Computed values

crystal & functional & remark & thermochemical threshold at 0 K [eV] \\
\hline
dissociative attachment process e + YOBr → Br⁻ + YO in the gas phase & ωB97M-V//ωB97X-D3(BJ) & not checked against measurements & 0.89 \\